Simulation summary

With r2SCAN, we obtain for an O atom (bonded to 1 In, 1 Ga and 2 Zn; 2.71 Å from the defect) at interstitial H (charge -1; as H on metal; nearest metals Zn at 1.7 Å, In at 1.9 Å, Zn at 2.7 Å, In at 2.9 Å and Ga at 3.3 Å) in amorphous InGaZnO4 (remark: not checked against measurements; a learned potential made the glass; usually not the lowest form at this charge; includes a lasting rearrangement of the glass; without the cell's charged background, about 0.2 eV higher per unit of positive charge; with the core hole its sign may differ) an initial-state ΔBE(O 1s) vs. the O mean in the defect-free film of -0.04 eV and a defect-induced initial-state shift in the O 1s binding energy of the same atom of -0.06 eV.